Computed values

Formula  Symmetry  System  Method  Result
chalcopyrite MgSnP<sub>2</sub>  -  -  PBE+D3  enthalpy of formation -0.35 eV per atom
orthorhombic Si<sub>3</sub>C  Imm2  neutral interstitial H, 40 atoms per supercell  r²SCAN  largest displacement of a host atom 0.062 Å